Computed values

Compound; Space group; Method; Cell parameter a [Å]; Lattice parameter b [Å]; Lattice constant c [Å]
Sr2LaInTe4; P2/m; r²SCAN; 8.018; 4.723; 8.311